Computed values

crystal	symmetry	system	expt.	functional	remark	static dielectric constant κ
ScInN2	P3m1	-	-	PBE	-	13
WMoO6	Amm2, no. 38	at 6 GPa	-	PBE	doubtful	440
LiF	Fm-3m, no. 225	-0.8% uniaxial strain along [001]	unstrained LiF (Fm-3m): static permittivity = 9 (298 K)	LDA	-	8
PbF2	Fm-3m	started as fluorite	static permittivity = 29.3 (cubic)	PBEsol	doubtful	27